Calculated properties

HfZrCN (space group P2/m), P2/m order with 67% unlike pairs by PW91 -> density of states within about 0.4 eV of the Fermi level 0.240 states/eV per atom
rhombohedral Sb (space group R-3m) by PBE -> density of states within about 0.4 eV of the Fermi level 0.165 states/eV per atom
C3MoN3Nb5 (space group P3m1, no. 156) by LDA+SOC -> density of states within about 0.4 eV of the Fermi level 0.435 states/eV per atom
GeNi4Si3 (space group P2_1, no. 4), P = 8 GPa by r2SCAN -> density of states within about 0.4 eV of the Fermi level 0.255 states/eV per atom
AsB2N (space group Imm2, no. 44) by rVV10 -> density of states within about 0.4 eV of the Fermi level 0.124 states/eV per atom
Mn5Si3 (space group P6_3/mcm, no. 193), -1.5% (0001) biaxial strain by PBEsol -> density of states within about 0.4 eV of the Fermi level 1.165 states/eV per atom, energy relative to the unstrained cell 8.851 meV/atom, mean in-plane stress, positive in tension -8.254 GPa
Mn2Ti (space group P6_3/mmc, no. 194), +1.2% (0001) biaxial strain by r2SCAN -> density of states within about 0.4 eV of the Fermi level 0.640 states/eV per atom, spin polarisation near the Fermi level -22.61 %, largest spin moment on one atom 3.421 μB, energy relative to the unstrained cell 4.614 meV/atom, mean in-plane stress, positive in tension 3.134 GPa
MnFe4Ni11 (space group Cm) by AM05 -> density of states within about 0.4 eV of the Fermi level 1.051 states/eV per atom, spin polarisation near the Fermi level -46.69 %, largest spin moment on one atom 3.078 μB